Computed values

Calculations on cubic Cs2AgYBr6 (Fm-3m) with r2SCAN+rVV10 yield a calculated band gap of 3.9 eV.